DFT results

Compound; Space group; System; Method; Nearest-neighbor Re-O distance (charge state -1) [Å]; Re displacement from the ideal lattice site, charge state -1 [Å]; Nearest-neighbor Re-O distance (charge state -2) [Å]; Re displacement from the ideal lattice site, charge state -2 [Å]; Nearest-neighbor Re-O distance (charge state -3) [Å]; Re displacement from the ideal lattice site, charge state -3 [Å]
rhombohedral yttrium oxyfluoride; R-3m, no. 166; Re replacing Y (Re_Y); DFT-r2SCAN; 1.97; 0.98; 2.01; 1.13; 2.07; 1.23